1. scission of CCN* into C2* and N* on Si-terminated MnP-type RhSi(011) (cell axes ordered b < a < c): harmonic transition-state theory on optB88-vdW//rev-vdW-DF2 (remark: the same calculation in rev-vdW-DF2 missed its lab check on barriers) log10 of the forward rate coefficient in s⁻¹ at 200 °C -12.9, log10 of the forward rate coefficient in s⁻¹ at 300 °C -8.4, log10 of the forward rate coefficient in s⁻¹ at 400 °C -5.2, log10(k<sub>rev</sub>/s⁻¹) at 300 °C, per site at unit coverages 2.6
2. clean Si(111)-2×2 with adatoms, reaction SiHCl3(g) → SiCl3* + H* (dissociative adsorption; SiCl3 goes to the Si rest atom and H to the Si adatom) at an adatom and the nearest rest atom (bare Si and bare Si), 1.54 nm² cell: transition-state theory on rev-vdW-DF2//r2SCAN+rVV10 (remark: r2SCAN+rVV10 missed its lab check on barriers; a barrierless path may exist) decadic logarithm of the unimolecular rate constant (s⁻¹) for reaction of the adsorbed complex at 800 °C 10.4, decadic logarithm of the unimolecular rate constant (s⁻¹) for reaction of the adsorbed complex at 1000 °C 10.6
3. clean GaN(000-1) 2x2, Ga adatom model, neutral Al atom on Ga's site, 1.05 nm² cell: r2SCAN+rVV10 (remark: this method missed its lab check) segregation energy from the sixth atomic layer to an adatom's place (negative if favourable) 0.30 eV, segregation energy from the 6th to the 2nd atomic layer, negative if favorable -0.04 eV, energy of the atom in the fourth layer relative to the sixth layer -0.01 eV
4. amorphous InGaZnO4 (cooled at 270 K/ps), In atom (neighbours O at 2.04, 2.08, 2.15, 2.19 and 2.28 Å; nearest metal Ga at 2.93 Å; 3.85 Å from the defect) at interstitial H (charge 0; as H on metal; nearest metals Zn at 1.8 Å, Ga at 2.3 Å, Zn at 2.4 Å, Ga at 2.5 Å and Ga at 3.3 Å): DFT-r2SCAN (remark: a learned potential made the glass; the structure isn't a minimum in HSE06; this form is never the stable one in HSE06) s contribution to the local spin moment in the PAW sphere 0.001 electrons, spin-up minus spin-down p occupancy of the atom's PAW sphere 0.000 electrons, d-orbital spin population in the atom's PAW sphere 0.001 electrons
5. clean (110) surface of tungsten, reaction TaCl5 → TaCl4* + Cl* at a full inhibitor layer of butanethiol (bound by BuSH → C4H9* + S* + ½ H2; 2.7 per nm²), 1.48 nm² cell, gas at 10 Pa: transition-state theory on optB88-vdW//r2SCAN+rVV10 (remark: not checked against measurements; from a constrained structure, not a true saddle; the inhibitors move aside, over an unknown barrier; the top may be a constrained point on the way into the layer; with estimated vibrations) log k (base 10, k in s⁻¹) for the surface reaction from the adsorbed state at 400 °C 8.4
6. thermal atomic layer deposition of iridium on Ir(111) from IrCp(cod) followed by CH<sub>3</sub>CH<sub>2</sub>I and then H<sub>2</sub>, doses: 10 Pa for 2 s then 100 Pa for 10 s then 100 Pa for 10 s, with 5 s purges, cod: 1,5-cyclooctadiene: a mean-field microkinetic model on RPBE//rev-vdW-DF2 (worse than guessing on published processes) (remark: this model missed its lab check; the model has no sink for the precursor's carbon, so any that stays limits growth; no growth of Ir; that may be false, as this functional puts deposition too far uphill) net areal density of Ir atoms added per cycle at 100 °C 0.00 atoms/nm²
7. cleavage of chlorine from surface-bound SiCl<sub>3</sub>, with SiCl<sub>2</sub> and Cl both staying adsorbed, on tetragonal WSi<sub>2</sub>(112) terminated by silicon: r2SCAN+rVV10//rev-vdW-DF2 (remark: not checked against measurements) ΔE<sub>r</sub> (each adsorbed species calculated separately) -0.46 eV
8. the gas-phase dissociation BH(NH3) → BH + NH3: B2GP-PLYP-D3(BJ)//ωB97X-D3(BJ) (remark: not checked against measurements; a ground state's spin is unsure) bond strength (BDE, 0 K) 0.66 eV
9. In/Ta co-doped orthorhombic Pbcn HfO<sub>2</sub> with 6.25% In and 6.25% Ta on the cation sites, stress-free, one quasi-random Hf28In2Ta2O64 cell: DFT-r2SCAN (remark: not checked against measurements) short lattice constant of the pseudocubic cell 4.896 angstrom, intermediate-length cell edge in the pseudocubic setting 5.220 angstrom, longest pseudocubic lattice constant 5.746 angstrom
10. clean (0001) surface of ruthenium, pentakis(dimethylamido)tantalum adsorbed on a full inhibitor layer of butanethiol (bound by BuSH → C4H9S* + ½ H2; 5.7 per nm²), 1.57 nm² cell: optB88-vdW//r2SCAN+rVV10 (remark: not checked against measurements) E<sub>ads</sub> of the molecule (negative = bound) -0.89 eV
11. isolated neutral Fe–Sn atom pair, lowest electronic state found, relative to the separate atoms: scalar-relativistic r2SCAN (remark: not checked against measurements) interatomic potential energy U(r) at r = 0.3 Å 8232.4 eV, interatomic potential energy U(r) at r = 0.35 Å 5552.3 eV, interatomic potential energy U(r) at r = 0.4 Å 3876.0 eV, interatomic potential energy U(r) at r = 0.45 Å 2799.5 eV, interatomic potential energy U(r) at r = 0.5 Å 2039.6 eV, interatomic potential energy U(r) at r = 0.6 Å 1082.4 eV
12. bare (-111) surface of monoclinic HfO<sub>2</sub>, F atom (bonded to Mo; F-Mo 1.82 Å; one of 2 alike) of intact adsorbed MoF6, coverage 0.76 per nm²: HSE06 ΔSCF on r2SCAN+rVV10 geometries (remark: its lab check passed, but had no case like this; at best metastable, as a reacted form is lower; less sure, as electrons probably drifted into a level that the hole pulls down) F 1s XPS binding energy referred to the vacuum level of the surface before adsorption and calibrated to a single measured peak 691.07 eV
13. TaC (No. 225), manganese interstitial (Mn<sub>i</sub>): DFT-r2SCAN Bader charge on Mn 0.53 e, Mn magnetic moment 1.49 Bohr magnetons, V<sub>rel</sub> 17.4 Å³, shortest manganese-carbon distance 1.93 angstrom, shortest manganese-tantalum distance 2.30 angstrom
14. Pd2Al3 (P-3m1), interstitial Pd: PBEsol + transition-state theory with r2SCAN vibrations (remark: the same calculation in r2SCAN missed its lab check on diffusion in compounds) lg D of the defect itself, ⊥ c, 300 °C, D in cm² s⁻¹ -19.1
15. clean (010) face of orthorhombic NiSi (Pnma, shortest axis b), C atom (bonded to H and 2 C) of intact adsorbed benzene, coverage 0.89 per nm²: RPBE ΔSCF on r2SCAN+rVV10 geometries (remark: not checked against measurements; the thin slab distorts; the surface is metastable, as it has a lower form) core-level C 1s binding-energy shift (relative to C bonded to H and 2 C in gaseous C6H6, after adding the adsorbate-free surface's work function) -1.67 eV
16. a bilayer of WSSe (S-W-Se from the bottom) on MoSe2 in AbA AcA stacking, sites lettered from the bottom, anions in capitals, strained to a common lattice: HSE06-D3(BJ) on r2SCAN+rVV10 geometries (remark: not checked against measurements; sensitive to the layer spacing, which this method didn't relax) stacking energy relative to AbA BaB 127.79 meV per unit cell
17. H-covered 4H-SiC(11-20), reaction H(g) + H* → H2(g) (abstraction by a radical) at a surface Si atom, 1.07 nm² cell: rev-vdW-DF2//r2SCAN+rVV10 (remark: not checked against measurements) energy of the separated products relative to the separated reactants -0.88 eV, E<sub>rxn</sub> with the gaseous product still adsorbed, relative to the separated reactants -0.95 eV, energy cost of desorbing the gaseous product from the surface 0.07 eV
18. gas-phase silylation Rh(hfac)(CO)2 + Si2H6 → Rh(SiH3)(CO)2 + SiH3OC(CF3)(CHC(CF3)(O)), hfac: hexafluoroacetylacetonate: r2SCAN-D4//ωB97X-D3(BJ) (remark: not checked against measurements) relative enthalpy ΔH of the singlet TS in step 1 of 2 at 298 K (separated reactants as zero) 61.6 kJ/mol
19. interstitial H in a non-crystalline In-Ga-Zn mixed oxide (In:Ga:Zn = 5:1:3 by moles of metal), Fermi level at the conduction band minimum, against ½H2: HISS (remark: a learned potential made the glass; the activation energy is too high, to judge by measurements) standard deviation among samples of the sum E<sub>f</sub>(most stable site) + long-range E<sub>m</sub>, charge +1 0.06 eV
20. amorphous SiO<sub>2</sub> surface bearing 4.1 OH groups per nm², reaction O-H* + AlMe2(OiPr) → O-AlMe(OiPr)* + CH4 (AlMe2(OiPr) = isopropoxodimethylaluminium), 1.45 nm² cell: rev-vdW-DF2//r2SCAN+rVV10 (remark: r2SCAN+rVV10 missed its lab check on barriers; one patch of a glass that a learned potential made; the adsorbed and transition states count from slightly different forms of the surface; the slab has a lower form) surface reaction barrier starting from the adsorbed state 0.60 eV
21. SrIn3 (P63/mmc), r2SCAN structure: PBEsol + Boltzmann transport with a constant mean free path (remark: not checked against measurements) transverse ordinary magnetoresistance Δρ/ρ<sub>0</sub> (three-axis mean, B × mean free path = 100 T·nm) 3.5 %, transverse ordinary magnetoresistance Δρ/ρ<sub>0</sub> (three-axis mean, B × mean free path = 1000 T·nm) 80 %, orbital contribution to the longitudinal magnetoresistance at Bλ = 100 T nm, averaged over x, y and z 1.4 %, orbital contribution to the longitudinal magnetoresistance at Bλ = 1000 T nm, averaged over x, y and z 23 %
22. gas-phase dissociation FeCpH(CO) → FeCpH + CO: ωB97M-V//ωB97X-D3(BJ) (remark: not checked against measurements) bond strength (BDE, 0 K) 0.70 eV
23. Si<sub>4</sub>O<sub>5</sub>N<sub>2</sub> film on the Si(001) substrate, interstitial H (charge +1; 0.9 Å into the Si from the interface; nearest its centre are H at 0.0 Å, Si at 1.5 Å and O at 2.4 Å) in a stack: PBEsol on HSE06 geometries (remark: atoms' shifts narrowly missed their lab check; one small model of the interface) defect-induced initial-state Si 2p CLS of a single atom at 1.5 Å from the centre of the defect 0.54 eV, defect-induced initial-state O 1s CLS of a single atom at 2.4 Å from the centre of the defect 0.60 eV, defect-induced O 1s BE shift without final-state effects (one atom 2.5 Å from the defect center, 3rd highest signed value of the 3 site types there) 0.25 eV, initial-state O 1s BE shift due to the defect for the atom with the 2nd highest of 3 distinct values 2.5 Å from its center 0.66 eV, defect-induced initial-state O 1s binding-energy shift for one atom 2.5 Å from the defect center (highest value among 3 site types at that distance) 2.17 eV, defect-induced ΔE<sub>B</sub>(Si 2p) (initial state, one atom 2.7 Å from the defect center, lower of 2 distinct values there) 0.27 eV
24. the aqueous cleavage of the Si-O bond of Si(SiH3)3-OH (a cluster model of silicon) by HF2⁻, 3 further explicit waters, etchant at 1 mol/L, an alternative to the lowest path found, direct path with no adduct: r2SCAN-D4/SMD//B3LYP-D4 (remark: this method missed its lab check) Gibbs free energy barrier at 25 °C (largest rise from the reactants or any preceding minimum) 58.3 kJ/mol